Computed values

* ZrRh6Ge4 (space group P-6m2): r²SCAN total magnetic moment per atom 0.00 μB per atom
* CaBeO2 (space group I-42d): r²SCAN volume 10.1 Å^3/atom
* Hg5Ga2Te8 (space group I-4m2): r²SCAN EPC constant λ at a p-type doping level of 0.1 holes/atom (r2SCAN) 0.34, Allen–Dynes log-average phonon frequency (0.1 holes/atom, r2SCAN) 5.0 meV, superconducting Tc from an anisotropic r2SCAN calculation at a hole concentration of 0.1 per atom 0.0 K, r2SCAN superconducting transition temperature at a doping of 0.1 holes per atom 0.0 K
* Li2Er2B2TeO10(011) (space group P21/c): r²SCAN surface formation energy 0.98 J/m²